Task: estimate the rev-vdW-DF2//r2SCAN+rVV10 result for the reaction [C2H5O]* + Hf(MeCp)2Me(OMe) → Me* + [C2H5O]Hf(MeCp)2(OMe) (Hf(MeCp)2Me(OMe) = methoxo(methyl)bis(methylcyclopentadienyl)hafnium) at a full inhibitor layer of ethanol (bound by EtOH + OH* → C2H5O* + H2O; 5.9 per nm²) on amorphous HfO₂ film surface with an areal OH density of 6.7/nm² (1.19 nm² cell) (remark: not checked against measurements; one patch of a glass that a learned potential made).
Answer: ΔEr for forming the adsorbed products from the non-interacting reactants 0.08 eV and energy of the separated products relative to the separated reactants 0.63 eV